First-principles data

Crystal	Symmetry	Functional	Result	measured
tetragonal Sr₂SnGeO₆	I4/m, #87	a calculation of effective masses (r2SCAN on HSE06's structure, without spin-orbit coupling)	mean hole mass 1.71 mₑ; density-of-states mass of the electrons 0.29 mₑ; electron mass in the lightest direction 0.27 mₑ; electron mass in the heaviest direction 0.31 mₑ; electrons' distance to the next band at their edge 4.07 eV; density-of-states mass of the holes 6.57 mₑ	-
monoclinic ordered BiI₀.₇₅Br₀.₂₅	Cm, #8	r2SCAN+rVV10, averaged at 300 K	mean hole mass 0.81 mₑ	-
rhombohedral Mg₂P₂Se₆	R-3, #148	a calculation of effective masses (r2SCAN on HSE06+D3's structure, without spin-orbit coupling)	mean hole mass 0.97 mₑ; density-of-states mass of the electrons 2.89 mₑ; electron mass in the lightest direction 0.43 mₑ; electron mass in the heaviest direction 47.56 mₑ; electrons' distance to the next band at their edge 0.23 eV; density-of-states mass of the holes 4.01 mₑ	-
monoclinic CuInGe₂P₄	Pc, #7	r2SCAN, averaged at 300 K	mean hole mass 0.48 mₑ	-
monoclinic InGa₂AsP₂	C2, #5	r2SCAN+rVV10, averaged at 300 K	mean hole mass 0.43 mₑ	-
orthorhombic barium zincate (BaZnO₂)	Cmcm, #63	r2SCAN, averaged at 300 K	mean hole mass 1.55 mₑ	-
rhombohedral Mn₃GeTe₄	R-3m, #166	r2SCAN+rVV10, averaged at 300 K	mean hole mass 0.40 mₑ	-
trigonal magnesium phosphide (Mg₃P₂)	P-3m1, #164	r2SCAN, averaged at 300 K	mean hole mass 0.43 mₑ	-
trigonal AsTeI	P3m1, #156	r2SCAN+rVV10, averaged at 300 K	mean hole mass 0.60 mₑ	-
trigonal PbGeTeO₆	P312, #149	r2SCAN, averaged at 300 K	mean hole mass 0.70 mₑ	-
rhombohedral potassium hexabromopalladate(IV) (K₂PdBr₆)	R-3, #148	r2SCAN+rVV10, averaged at 300 K	mean hole mass 1.677 mₑ	-
tetragonal Cu₄CdSeI₄	I-4m2, #119	a calculation of effective masses (r2SCAN on HSE06+D3's structure, without spin-orbit coupling)	mean hole mass 0.94 mₑ; density-of-states mass of the electrons 0.21 mₑ; electron mass in the lightest direction 0.19 mₑ; electron mass in the heaviest direction 0.33 mₑ; electrons' distance to the next band at their edge 1.06 eV; density-of-states mass of the holes 3.69 mₑ	-
rhombohedral Rb₂AgSbI₆	R-3, #148	r2SCAN+rVV10, averaged at 300 K	mean hole mass 0.39 mₑ	-
orthorhombic InTeBr	Pnnm, #58	r2SCAN+rVV10, averaged at 300 K	mean hole mass 1.08 mₑ	-
cubic BaSnO3	Pm-3m	a calculation of effective masses (r2SCAN on HSE06's structure, without spin-orbit coupling)	mean hole mass 1.93 mₑ; density-of-states mass of the electrons 0.20 mₑ; electron mass in the lightest direction 0.20 mₑ; electron mass in the heaviest direction 0.20 mₑ; electrons' distance to the next band at their edge 3.90 eV; density-of-states mass of the holes 6.41 mₑ	BaSnO3 (cubic perovskite, Pm-3m): electron mass 0.19 m_e (film, 1.6e+19 carriers per cm³, n-type doped)
monoclinic cadmium orthoborate (Cd₃(BO₃)₂)	C2/m, #12	r2SCAN, averaged at 300 K	mean hole mass 1.95 mₑ	-
orthorhombic magnesium orthostannate (Mg₂SnO₄)	Cmmm, #65	r2SCAN, averaged at 300 K	mean hole mass 2.37 mₑ	-
rhombohedral NaGeH(OH)	R-3m, #166	r2SCAN+rVV10, averaged at 300 K	mean hole mass 0.41 mₑ	-
orthorhombic ZnIn₂Se₃S	Amm2, #38	r2SCAN, averaged at 300 K	mean hole mass 0.80 mₑ	-
Li6SrCa2O6	R-3	r2SCAN, averaged at 300 K	mean hole mass 1.94 mₑ	-
chalcopyrite silver aluminum telluride	-	r2SCAN+rVV10, averaged at 300 K	mean hole mass 0.57 mₑ	-
Sr3P4	Fdd2	r2SCAN, averaged at 300 K	mean hole mass 2.001 mₑ	-
orthorhombic BeGeN₂	Pmc2₁, #26	r2SCAN, averaged at 300 K	mean hole mass 1.05 mₑ	-
trigonal HgAs₂O₆	P-31m, #162	a calculation of effective masses (r2SCAN on HSE06's structure, without spin-orbit coupling)	mean hole mass 1.05 mₑ; density-of-states mass of the electrons 0.23 mₑ; electron mass in the lightest direction 0.24 mₑ; electron mass in the heaviest direction 0.24 mₑ; electrons' distance to the next band at their edge 4.21 eV; density-of-states mass of the holes 6.96 mₑ	-